Computed values

a free-standing (111) film of 6 cation layers cut from cubic (fluorite, Fm-3m) CeO2, 1×2 cell, bare, doped with 1 Zr for Ce per 102 Å² cell, dopants in the middle layers | one-shot HSE06 on r²SCAN+rVV10 orbitals and geometries (remark: not checked against measurements) | solution energy (taking up monoclinic ZrO2 and giving off fluorite CeO2): 0.657 eV per Zr